First-principles data

Compound, Method, Result
film of Rb2Se3(010) [Cmc21] on SrO(100) [Fm-3m], r²SCAN+rVV10 with HSE06 band edges, valence offset (film less substrate) 0.638 eV; conduction offset (film less substrate) -2.59 eV
P63/mmc Re(0001) on P21/c MoO2(010), r²SCAN+rVV10, work of separation 3.17 J/m²; shortest distance across 2.08 Å; contact potential -1.13 eV
F-43m LiZnP(110) on Fm-3m PoO2(110), r²SCAN+rVV10, work of separation 1.52 J/m²; shortest distance across 1.85 Å; interface dipole 0.665 eV
Au(111) on top of bismite-structured Bi2O3(−101), r²SCAN+rVV10, spacing 2.31 Å
Pm-3m VIr3(110) on P213 RhSi(110), r²SCAN+rVV10, work of separation 4.70 J/m²; shortest distance across 2.39 Å; contact potential -0.406 eV
film of Ba2NF(10-14) [R-3m] on MoSe2(0001) [P63/mmc], r²SCAN+rVV10 with HSE06 band edges, valence offset (film less substrate) 0.550 eV; conduction offset (film less substrate) 0.987 eV
"ZnAl2Te4(001) [I-4] covered by GaSb(100) [F-43m], fit 2", r²SCAN+rVV10, work of separation 1.29 J/m²; shortest distance across 2.62 Å; interface dipole -0.386 eV
CaMnO3(010) [Pnma] covered by BaO(100) [Fm-3m], r²SCAN+rVV10, work of separation 3.03 J/m²; shortest distance across 1.94 Å; interface dipole -3.99 eV